## Sc4Au3Sn (R-3m)
r2SCAN results
bulk modulus K: 88 GPa

## Li2PdO2 (Immm)
r2SCAN results
bulk modulus K: 102 GPa

## Ca2Pd2Pt2P3 (I-4m2)
r2SCAN results
bulk modulus K: 127 GPa

## TiPd5In4 (P4/mmm)
r2SCAN results
bulk modulus K: 138 GPa